First-principles data

## NiAg3 [C2/m]
PET-OMat-S (machine-learned potential) results
volume: 16.0 Å³/atom

## Cd3Zn3S2Se4 [P3m1], -1.6% uniaxial strain along [1-100]
r2SCAN results
volume: 24.4 Å³/atom

## B2 VRu [Pm-3m, cubic], -3% biaxial strain in the (111) plane, other dimensions held
HSE06 results
density of states within about 0.2 eV of the Fermi level: 1.092 states/eV per atom
mean Fermi velocity: 4.295 10⁵ m/s
energy relative to the unstrained cell: 50.56 meV/atom
mean in-plane stress, positive in tension: -22.79 GPa

## ScGa₂AlN₄ [Pmm2, orthorhombic], +3% uniaxial strain along [100], other dimensions held
HSE06 results
theoretical smallest direct gap: 3.852 eV